First-principles data

## BiInSe3 (001) surface in Pnma, 13.5 Å film
HSE03+SOC results
ionization potential (IP): 5.86 eV

## VCoPtPd in I-4m2, Ir(Co), 1 in 8
r²SCAN+rVV10 results
remark: doubtful
average DOS within approximately ±0.4 eV of the Fermi level: 0.685 states/eV per atom
spin polarization near E_F: -51.34 %
total spin magnetic moment of the cell: 2.254 μB
highest spin moment of any atom: 1.912 μB

## Cu3PSe4 in Pmn21, Ir(Cu) (site 1 of 2), 1 in 12
r2SCAN meta-GGA results
cell parameter a: 7.779 angstrom
lattice parameter b: 6.605 angstrom
c-axis lattice parameter: 6.426 angstrom
average of the 4 shortest interatomic distances from the doping site: 2.376 angstrom
change in cell volume per atom: 1.160 %

## Mg5Rh6Sn in Cmmm
MACE-MPA-0 (machine-learned potential) results
bulk modulus B: 118 GPa

## Mo2C in P-31m, Re substituting for Mo, 1 in 18
MACE-MPA-0 (machine-learned potential) results
substitution energy E_sub: 0.37 eV

## Hf2Sb in I4/mmm
HLE17 results
calculated band gap E_g: 0.00 eV

## Ba3Cu3Si2 in R-3m, neutral V(Ba) (18-fold site), 32-atom cell, from the pure elements
r²SCAN+SOC results
remark: doubtful: it includes the strain energy of another functional's geometry
defect formation enthalpy ΔH_f: 0.56 eV

## WTiC2 in P31m, Nb(Ti) (3-fold site), 1 in 9
r2SCAN meta-GGA results
cell parameter a: 5.198 angstrom
c-axis lattice parameter: 5.781 angstrom
average of the 3 shortest interatomic distances from the doping site: 2.134 angstrom
change in cell volume per atom: 0.183 %

## BaSbO3 in R-3
r2SCAN meta-GGA results
V/N: 15.2 A^3/atom

## Ag2NiGaF8 in Cmmm, Cd(Ag), 1 in 4
DFT (PBEsol) results
average DOS within approximately ±0.4 eV of the Fermi level: 0.417 states/eV per atom
spin polarization near E_F: -20.27 %
total spin magnetic moment of the cell: 3.473 μB
highest spin moment of any atom: 1.713 μB

## Bi5As3Se12 in Pm
r2SCAN meta-GGA results
remark: doubtful: it relaxed to a cell whose proportions differ from the given one's by over 8%
V/N: 28.8 A^3/atom

## AgGaS2 (100) surface in Pmn21, 7.8 Å film
v2-sregTM results
calculated direct band gap: 1.879 eV
observed: bulk AgGaS2 (chalcopyrite, I-42d): band gap = 2.68 eV

## Cu2CrSe4, Ga substituting for Cu in a sheet, 1 in 8
DFT (PBEsol) results
total spin magnetic moment of the cell: 2 μB
highest spin moment of any atom: 1.086 μB

## WMo8 in I4/mmm, neutral O(i), 27-atom cell
r2SCAN meta-GGA results
average DOS within approximately ±0.4 eV of the Fermi level: 0.609 states/eV per atom

## RuPtP in F-43m
DFT (PBEsol) results
V/N: 14.2 A^3/atom

## Al2WO6 in P-31m, neutral V(Al), 27-atom cell
LAK results
total spin magnetic moment of the cell: 3 μB
highest spin moment of any atom: 0.464 μB

## TiRuFeGe in F-43m
DFT (PBEsol) results
bulk modulus B: 240 GPa

## Ti3GeN in Cmcm, neutral N(i), 30-atom cell
HSE06 hybrid DFT results
average DOS within approximately ±0.4 eV of the Fermi level: 0.374 states/eV per atom

## LuF3 in Pm-3m, Cl(F), 1 in 24
r2SCAN meta-GGA results
calculated largest gap near E_F: 6.440 eV
calculated energy gap between occupied and unoccupied states: 6.440 eV

## BaSr3Pd in I4mm, neutral Ba(i), 25-atom cell, from the pure elements
rev-vdW-DF2 results
remark: doubtful: it includes the strain energy of another functional's geometry
defect formation enthalpy ΔH_f: 1.27 eV

## Ti4NiBi2 in I4/mcm, (100) surface, 10.5 Å film
HSE06 hybrid DFT results
remark: doubtful: it includes the strain energy of another functional's geometry
surface energy per unit area: 1.35 J/m²

## MgMnTeO6 in P312
r2SCAN meta-GGA results
remark: not the ground state
highest spin moment of any atom: 2.611 μB

## V3Ni2 (101) surface in I4/mmm, 9.9 Å film
DFT (PBEsol) results
surface energy per unit area: 3.11 J/m²

## Fe2Co3Pd3 (11-20) surface in P3m1, 5.3 Å film
HSE06 hybrid DFT results
work function: 4.51 eV